Calculated properties

Task: estimate the DFT-r2SCAN result for InBN₂ (I-42d).
Answer: calculated band gap E_g 2.21 eV

Q: What does DFT (LDA) give for eta2-AlCu (remark: doubtful)?
A: The density of states N(E) averaged over approximately E_F ± 0.4 eV is 0.196 states/eV per atom.

Q: What does DFT-HSE06 give for the (11-20) surface of KRhF6 (R-3m) (7.5 Å film) (remark: doubtful: this k-mesh is coarse for a metal)?
A: The conduction band minimum below the vacuum level is 7.80 eV.

Q: What does DFT-r2SCAN give for substitutional Ni on the Sn site in chalcopyrite CdSnP₂ (1 in every 8 substituted)?
A: The substitutional energy is 1.58 eV.

Q: What does PBEsol+DMFT give for Ir₃Rh (Pm-3m)?
A: The largest long-lived d-shell local moment in the paramagnetic state is 0.072 Bohr magnetons, the largest instantaneous d-shell magnetic moment is 1.285 Bohr magnetons and the quasiparticle mass enhancement factor m*/m_b is 1.034.

Q: What does DFT-HSE06 give for substitutional Mg on the Ni site in Ni₂InO₄ (I4₁/amd) (1 in every 8 substituted) (remark: doubtful: the cell isn't fully relaxed)?
A: The density of states N(E) averaged over approximately E_F ± 0.4 eV is 0.020 states/eV per atom, the cell spin magnetic moment is 10 Bohr magnetons and the largest atomic spin magnetic moment is 1.728 Bohr magnetons.

Task: estimate the DFT-r2SCAN result for the (10-10) surface of NaTl2CrCl6 (P-3m1) (6.0 Å film).
Answer: ionization potential (IP) 6.52 eV

Task: estimate the DFT-PBEsol result for neutral Ga on the Mg site in MgGa₁₂ (Im-3) (supercell size: 52 atoms).
Answer: density of states N(E) averaged over approximately E_F ± 0.4 eV 0.405 states/eV per atom

Q: What does AM05 give for a neutral Ba vacancy in Ba2Pd3AgIn4 (C222) (30-atom cell)?
A: The density of states N(E) averaged over approximately E_F ± 0.4 eV is 0.559 states/eV per atom.

Task: estimate the BEEF-vdW result for Sr₄PbSe₅(1 0 0) (I4/m) (4.9 Å thick film).
Answer: ionization potential (IP) 4.47 eV

Q: What does DFT-PBEsol give for Au₃InSbBi (P2₁/m)?
A: The θ_D from the mean sound velocity is 131.2 K.

Task: estimate the DFT-HSE06 result for TaRh₂Al(1 1 0) (P4/mmm) (4.1 Å thick film) (remark: doubtful).
Answer: vacuum work function 4.42 eV